Simulation summary

At the a collision-limit estimate on CCSD(T)//PBE0-D3(BJ) level, the gas-phase reaction WF5(NCO) → WF5 + NCO (remark: not checked against measurements) shows a log10 of an upper bound on the high-pressure rate constant in s⁻¹ (200 °C) of -19.6, a log10 of an upper bound on the high-pressure rate constant in s⁻¹ (300 °C) of -12.7 and a log10 of an upper bound on the high-pressure rate constant in s⁻¹ (400 °C) of -7.9.
According to a collision-limit estimate on CCSD(T)//PBE0-D3(BJ), the gas-phase reaction Rh(EtCp)(cod) → Rh(cod) + EtCp (cod: 1,5-cyclooctadiene) (remark: not checked against measurements) has a log10 of an upper bound on the high-pressure rate constant in s⁻¹ (200 °C) of -24.7, a log10 of an upper bound on the high-pressure rate constant in s⁻¹ (300 °C) of -16.7 and a log10 of an upper bound on the high-pressure rate constant in s⁻¹ (400 °C) of -11.0.
At the a collision-limit estimate on CCSD(T)//PBE0-D3(BJ) level, the gas-phase reaction [InH2(NMe2)]2 → 2 InH2(NMe2) (remark: not checked against measurements) shows a log10 of an upper bound on the high-pressure rate constant in s⁻¹ (200 °C) of -3.2, a log10 of an upper bound on the high-pressure rate constant in s⁻¹ (300 °C) of 0.8 and a log10 of an upper bound on the high-pressure rate constant in s⁻¹ (400 °C) of 3.5.
At the a collision-limit estimate on CCSD(T)//PBE0-D3(BJ) level, the gas-phase reaction [Ga(SH)3]2 → 2 Ga(SH)3 (remark: not checked against measurements) shows a log10 of an upper bound on the high-pressure rate constant in s⁻¹ (200 °C) of 8.7, a log10 of an upper bound on the high-pressure rate constant in s⁻¹ (300 °C) of 10.4 and a log10 of an upper bound on the high-pressure rate constant in s⁻¹ (400 °C) of 11.7.
According to a collision-limit estimate on r2SCAN-D4//PBE0-D3(BJ), the gas-phase reaction VOI3 → VOI2 + I (remark: not checked against measurements) has a log10 of an upper bound on the high-pressure rate constant in s⁻¹ (200 °C) of -7.0, a log10 of an upper bound on the high-pressure rate constant in s⁻¹ (300 °C) of -2.8 and a log10 of an upper bound on the high-pressure rate constant in s⁻¹ (400 °C) of 0.2.
According to a collision-limit estimate on CCSD(T)//PBE0-D3(BJ), the gas-phase reaction SnH3(iBu) → SnH3 + iBu (remark: not checked against measurements) has a log10 of an upper bound on the high-pressure rate constant in s⁻¹ (200 °C) of -11.9, a log10 of an upper bound on the high-pressure rate constant in s⁻¹ (300 °C) of -6.5 and a log10 of an upper bound on the high-pressure rate constant in s⁻¹ (400 °C) of -2.8.
At the a collision-limit estimate on ωB97M-V//PBE0-D3(BJ) level, the gas-phase reaction Ge(OiPr)4 → Ge(OiPr)3 + OiPr (remark: not checked against measurements) shows a log10 of an upper bound on the high-pressure rate constant in s⁻¹ (200 °C) of -21.9, a log10 of an upper bound on the high-pressure rate constant in s⁻¹ (300 °C) of -14.4 and a log10 of an upper bound on the high-pressure rate constant in s⁻¹ (400 °C) of -9.1.
At the a collision-limit estimate on ωB97M-V//PBE0-D3(BJ) level, the gas-phase reaction SiMe2(NMe2)2 → SiMe(NMe2)2 + Me (remark: not checked against measurements) shows a log10 of an upper bound on the high-pressure rate constant in s⁻¹ (200 °C) of -24.4, a log10 of an upper bound on the high-pressure rate constant in s⁻¹ (300 °C) of -16.8 and a log10 of an upper bound on the high-pressure rate constant in s⁻¹ (400 °C) of -11.5.
At the a collision-limit estimate on ωB97M-V//PBE0-D3(BJ) level, the gas-phase reaction Co(iPr-fmd)3 → Co(iPr-fmd)2 + iPr-fmd (iPr-fmd: N,N'-diisopropylformamidinato) (remark: not checked against measurements; the functionals disagree widely) shows a log10 of an upper bound on the high-pressure rate constant in s⁻¹ (200 °C) of 6.5, a log10 of an upper bound on the high-pressure rate constant in s⁻¹ (300 °C) of 9.5 and a log10 of an upper bound on the high-pressure rate constant in s⁻¹ (400 °C) of 11.6.
According to a collision-limit estimate on CCSD(T)//PBE0-D3(BJ), the gas-phase reaction Lu(NEtMe)3 → Lu(NEtMe)2 + NEtMe (remark: not checked against measurements) has a log10 of an upper bound on the high-pressure rate constant in s⁻¹ (200 °C) of -18.0, a log10 of an upper bound on the high-pressure rate constant in s⁻¹ (300 °C) of -11.2 and a log10 of an upper bound on the high-pressure rate constant in s⁻¹ (400 °C) of -6.4.
According to a collision-limit estimate on r2SCAN-D4//PBE0-D3(BJ), the gas-phase reaction [BaEt2]2 → 2 BaEt2 (remark: not checked against measurements) has a log10 of an upper bound on the high-pressure rate constant in s⁻¹ (200 °C) of -1.6, a log10 of an upper bound on the high-pressure rate constant in s⁻¹ (300 °C) of 2.1 and a log10 of an upper bound on the high-pressure rate constant in s⁻¹ (400 °C) of 4.7.
At the a collision-limit estimate on ωB97M(2)//PBE0-D3(BJ) level, the gas-phase reaction Te(OH)2 → Te(OH) + OH (remark: not checked against measurements) shows a log10 of an upper bound on the high-pressure rate constant in s⁻¹ (200 °C) of -14.2, a log10 of an upper bound on the high-pressure rate constant in s⁻¹ (300 °C) of -8.7 and a log10 of an upper bound on the high-pressure rate constant in s⁻¹ (400 °C) of -4.8.
According to a collision-limit estimate on r2SCAN-D4//PBE0-D3(BJ), the gas-phase reaction ReEt(CO)5 → Re(CO)5 + Et (remark: not checked against measurements) has a log10 of an upper bound on the high-pressure rate constant in s⁻¹ (200 °C) of -1.4, a log10 of an upper bound on the high-pressure rate constant in s⁻¹ (300 °C) of 2.2 and a log10 of an upper bound on the high-pressure rate constant in s⁻¹ (400 °C) of 4.8.
According to a collision-limit estimate on ωB97M(2)//PBE0-D3(BJ), the gas-phase reaction P(nPr)Cl2 → PCl2 + nPr (remark: not checked against measurements) has a log10 of an upper bound on the high-pressure rate constant in s⁻¹ (200 °C) of -12.8, a log10 of an upper bound on the high-pressure rate constant in s⁻¹ (300 °C) of -7.1 and a log10 of an upper bound on the high-pressure rate constant in s⁻¹ (400 °C) of -3.1.
According to a collision-limit estimate on PBE0-D3(BJ), the gas-phase reaction Si(GeH3)F3 → SiF3 + GeH3 (remark: not checked against measurements) has a log10 of an upper bound on the high-pressure rate constant in s⁻¹ (200 °C) of -17.2, a log10 of an upper bound on the high-pressure rate constant in s⁻¹ (300 °C) of -11.0 and a log10 of an upper bound on the high-pressure rate constant in s⁻¹ (400 °C) of -6.7.
At the a collision-limit estimate on r2SCAN-D4//PBE0-D3(BJ) level, the gas-phase reaction AlMe2(hfac) → AlMe2 + hfac (hfac: hexafluoroacetylacetonato) (remark: not checked against measurements) shows a log10 of an upper bound on the high-pressure rate constant in s⁻¹ (200 °C) of -42.0, a log10 of an upper bound on the high-pressure rate constant in s⁻¹ (300 °C) of -31.0 and a log10 of an upper bound on the high-pressure rate constant in s⁻¹ (400 °C) of -23.2.